Simulation summary

a C dangling bond (backed by three Si) with added OH near the interface of SiO2 on the polar faces of 4H-SiC, 0.9 Å into the 4H-SiC from interface 2, the C face, (000-1), of 4H-SiC against SiO2
functional: HSE
remark: one site in one model; this method missed its lab check
isotropic C-13 hyperfine coupling of the atom with the most spin (charge state +1): 12.4 MHz